{"compound": "hydroxylated (1̄11) surface of monoclinic HfO₂ with 2.3 terminal and 2.3 bridging OH groups per nm²", "system": "C atom (bonded to H and 2 N; C-N 1.33 to 1.34 Å) of intact adsorbed 1,2,4-triazole, surface concentration Γ = 0.76 nm⁻²", "method": "HSE06 ΔSCF on r2SCAN+rVV10 geometries", "remark": "its lab check passed, but had no case like this", "core-level C 1s binding energy (from the vacuum level of the adsorbate-free surface, calibrated to one measured line) [eV]": 291.77}
{"compound": "Si-terminated bare CoSi₂(111) surface (outermost trilayer Si-Co-Si)", "system": "C atom (in C4H10AlO; bonded to 3 H and C; one of 2 alike) of reacted AlMe2(OiPr) (split into C4H10AlO (on Co and Si) and CH3 (on Si)), surface concentration Γ = 0.91 nm⁻²", "method": "RPBE ΔSCF on r2SCAN+rVV10 geometries", "remark": "its lab check passed, but had no case like this; other products may be lower; the hole is probably overscreened in this small cell", "core-level C 1s binding energy (from the Fermi level, calibrated to one measured line) [eV]": 285.25}
{"compound": "4H-SiC(0001) surface with each topmost Si atom capped by one H atom", "system": "surface C atom (bonded to 4 Si, and to Ru of the adsorbate; 0.6 Å below the adsorbate-free surface's top heavy atom) beside reacted RuO4 (split into ORu (on C and Si) and 3 × OH (with H from the slab, on Si)), surface concentration Γ = 1.02 nm⁻²", "method": "r2SCAN ΔSCF on r2SCAN+rVV10 geometries", "remark": "its lab check passed, but had no case like this; other products may be lower", "core-level C 1s binding energy (from the vacuum level of the adsorbate-free surface, calibrated to one measured line) [eV]": 288.22, "core-level C 1s binding-energy shift (relative to the substrate's own line) [eV]": 0.25, "initial-state part of the C 1s shift (relative to the substrate's own line) [eV]": 0.35, "final-state (screening) part of the C 1s shift (relative to the substrate's own line) [eV]": -0.10}
{"compound": "gaseous carbonyl fluoride (COF2)", "system": "C atom (bonded to O and 2 F), isolated-molecule calculation", "method": "r2SCAN ΔSCF on r2SCAN+rVV10 geometries", "core-level C 1s binding energy (from the vacuum level, calibrated to one measured line) [eV]": 299.54, "core-level C 1s binding-energy shift (relative to C bonded to 4 H in gaseous CH4) [eV]": 8.70, "initial-state part of the C 1s shift (relative to C bonded to 4 H in gaseous CH4) [eV]": 7.85, "final-state (screening) part of the C 1s shift (relative to C bonded to 4 H in gaseous CH4) [eV]": 0.85}